Simulation summary

* Y2InGaO6 (space group P-6m2): DFT (r2SCAN) (remark: doubtful: it includes the strain energy of another functional's geometry) formation energy -2.94 eV per atom
* PdZn (space group R-3m): MACE-MPA-0 (machine-learned potential) formation energy -0.45 eV per atom
* In2AlN3 (space group C2/m): DFT (r2SCAN) formation energy -0.24 eV per atom
* CoAgBi4 (space group P21/c): SevenNet-l3i5 (machine-learned potential) formation energy 0.10 eV per atom
* Ta2VCN2 (space group Pm): WC (remark: doubtful: it includes the strain energy of another functional's geometry) formation energy -1.04 eV per atom
* InGa2N3 (space group P3m1): DFT (LDA) (remark: doubtful: it includes the strain energy of another functional's geometry) formation energy -0.47 eV per atom
* Mg14VGa (space group Amm2): DFT (r2SCAN) (remark: doubtful: it includes the strain energy of another functional's geometry) formation energy 0.03 eV per atom
* SnGe9 (space group Imm2): DFT-PBE (remark: doubtful: it includes the strain energy of another functional's geometry) formation energy 0.03 eV per atom